Compound, Space group, Case, Theory, Vacuum work function [eV]
Pb3CuY5, "P6_3/mcm, No. 193", (10-10) surface plane, r²SCAN+rVV10, 4.0
Nb2OsB2, P4/mnc, (212) surface, DFT (r2SCAN), 4.3
La4GeSe3, "I4/mmm, No. 139", (105) surface plane, DFT (r2SCAN), 2.5
Zr2V3Ni, P63/mmc, (10-10) surface, DFT (r2SCAN), 3.6
BiCd, "C2/m, No. 12", (001) surface plane, r²SCAN+D4, 4.1
Ir3Ge, "I4/mcm, No. 140", (101) surface plane, DFT (r2SCAN), 5.0
RhSrSi2, "Cmcm, No. 63", (110) surface plane, DFT (r2SCAN), 2.5
RuZr4Te4, "I4/m, No. 87", (110) surface plane, DFT (r2SCAN), 3.4
Cr2Sm2C3, "C2/m, No. 12", (001) surface plane, DFT (r2SCAN), 2.3
GaCa, "R-3m, No. 166", (0001) surface plane, DFT (r2SCAN), 2.9
Ru2BaSb2, "I4/mmm, No. 139", (001) surface plane, r²SCAN+rVV10, 1.7
Cd3Ag5, "C2/m, No. 12", (111) surface plane, r²SCAN+rVV10, 4.3
Nb5Ta2Ti4, "P-1, No. 2", (01-3) surface plane, DFT (r2SCAN), 4.3
Hf3Ge2, "P4/mbm, No. 127", (111) surface plane, DFT (PBEsol), 4.2
Ga5Ca, "P6/mmm, No. 191", (21-32) surface plane, r²SCAN+rVV10, 4.0
V3Ta2Si3, "I4cm, No. 108", (310) surface plane, DFT (r2SCAN), 4.2